Calculated properties

The point defect Ru_{Fe} (14-fold site) in tetragonal intermetallic TiTa2Fe3 (P4/mmm) (1 out of 12) was studied in PBEsol, where its DOS near EF (about ±0.4 eV) equals 0.781 states/eV per atom, its spin polarization P close to the Fermi level equals 51.59 %, its net spin magnetic moment per cell equals 6.731 μ_B and its maximum local spin moment equals 1.113 μ_B. Within PBEsol, kappa-Co3AlC (Pm-3m) is found to have a DOS near EF (about ±0.4 eV) of 0.711 states/eV per atom. Within HSE06, the point defect Va_{Ir}^0 (next to 2 In and 10 Ir) in cubic intermetallic Ir7In (Fm-3m) (32-atom simulation cell) is found to have a DOS near EF (about ±0.4 eV) of 0.529 states/eV per atom. The point defect As_{Sb} (4-fold site) in orthorhombic strontium palladium copper antimonide Sr2PdCu4Sb3 (C222) (1 out of 9) was studied in r2SCAN+SOC, where its DOS near EF (about ±0.4 eV) equals 0.281 states/eV per atom.